| formula | space group | system | method | remark | result | expt. |
|---|---|---|---|---|---|---|
| calcium beryllium germanide (CaBe2Ge2) | P4/nmm | gallium dopant on a germanium site (4-fold site), 25% Ga doping | PBE | - | average DOS within approximately ±0.4 eV of the Fermi level 0.174 states/eV per atom | - |
| PtPI | P3m1 | two-dimensional crystal, 1-layer | PBE+D3(BJ) | - | average distance from each atom to its closest neighbor 2.553 angstrom; distance between the outermost atomic planes 3.101 angstrom; lattice constant a 3.629 angstrom | - |
| In2Te3 (indium sesquitelluride) | R-3m | bismuth dopant on a tellurium site (6-fold site), on 1 of 21 sublattice sites | PBE+D3(BJ) | - | substitution energy E_sub 0.77 eV | - |
| clinopyroxene NaTiSi2O6 | - | neutral titanium vacancy, calculated in a cell of 40 atoms | PBE | - | net magnetic moment of the simulation cell (spin only) 0.001 μ_B; largest atomic spin magnetic moment 0.000 μ_B | - |
| GaP (gallium monophosphide) | R-3m | (0001) facet, 6.3 Å slab | PBE | - | calculated band gap E_g 1.66 eV | bulk GaP (sphalerite, F-43m): band gap = 2.24 eV (298 K) |
| WSSe | P-3m1 | sheet, 1 layer | r2SCAN+D3(BJ) | - | electron effective mass 0.33 m_e | - |
| vanadium rhenium tantalum oxide (VRe2TaO8) | Cmmm | - | PBE | - | lattice constant a 6.805 angstrom; lattice parameter b 6.886 angstrom; lattice constant c 5.670 angstrom | - |
| 3R-MoS2 | R3m | neutral Mo-on-S antisite (site 2 of 2), under -1% of biaxial strain in the (0001) plane, 36-atom cell, Mo-rich | PET-OMat-S (machine-learned potential) | doubtful: it includes the strain energy of another functional's geometry | formation energy 3.02 eV | - |
| In2Al3Sb2As3 | Cm | silicon dopant on an antimony site (next to 1 Al and 3 In), on 1 of 6 sublattice sites | LDA | doubtful: the moment doesn't fit the electron count, so bands are partly filled on this k-mesh | net magnetic moment of the simulation cell (spin only) 0.555 μ_B; largest atomic spin magnetic moment 0.131 μ_B | - |
| HfZr2CN2 | Immm | - | SevenNet-l3i5 (machine-learned potential) | without LO-TO splitting | highest optical phonon frequency at Γ 572 cm-1 | - |
| aluminum bismuth oxide (AlBiO3) | R-3 | (11-20) facet, 7.6 Å slab | PBE+D3(BJ) | - | ionization potential (IP) 5.99 eV | - |
| (10-10)-oriented wurtzite boron monophosphide surface | - | 5.5 Å slab | r2SCAN | - | CBM depth below vacuum 4.48 eV | - |
| hafnium niobium oxide (HfNbO4) | Pmmn | (100) facet, 3.6 Å slab | PBE | - | average DOS within approximately ±0.2 eV of the Fermi level 0.214 states/eV per atom | - |
| niobium tungsten telluride (NbWTe4) | - | two-dimensional crystal | LDA | - | average distance from each atom to its closest neighbor 2.717 angstrom; distance between the outermost atomic planes 3.827 angstrom; lattice constant a 3.512 angstrom; lattice parameter b 6.085 angstrom; mean bond length at the Te site for 3-fold coordination 2.740 angstrom | - |
| m-hafnium(IV) oxide | - | - | PBE | - | mean bond length at the Hf site for 7-fold coordination 2.163 angstrom | - |
| NaTl-type LiCd | Fd-3m | (111) surface, 11.6 Å film | WC | doubtful: it includes the strain energy of another functional's geometry | specific surface energy 0.67 J m⁻² | - |
| sodium lithium niobium oxide (NaLiNb2O6) | R3 | - | PBE | - | bulk modulus 78 GPa | - |
| indium aluminum oxide (InAlO3) | R32 | - | PBE | - | E_f -2.16 eV atom⁻¹ | - |
| Zr4Al2SbP | Pm | - | PBEsol | - | E_f -0.77 eV atom⁻¹ | - |
| TaN (tantalum(III) nitride) | - | (11-20)-oriented film, roughly 7 Å in thickness, outermost Ta sites occupied by W | HSE06 | doubtful: this k-mesh is coarse for a metal | electron work function 4.92 eV | - |
| dhcp Al | P63/mmc | neutral Al vacancy (site 1 of 2), 48-atom cell | PBEsol | - | avg. 1NN radial relaxation around the defect (+ outward, − inward) -0.052 angstrom; largest host-atom relaxation distance 0.053 angstrom | - |
| gallium aluminum arsenide (GaAl2As3) | Imm2 | (010) facet, 18.3 Å slab | SCAN | doubtful: it includes the strain energy of another functional's geometry | specific surface energy 0.89 J m⁻² | - |
| MnReNi4In2 intermetallic | P4/mmm | - | r2SCAN | - | magnetic moment 0.68 μB per atom | - |
| (001)-oriented CrB-type niobium monoboride surface | Cmcm | 9.5 Å slab | vdW-DF-C09 | - | calculated band gap E_g 0.00 eV | bulk NbB (B_f, Cmcm): band gap = 0 eV (a metal, no gap) |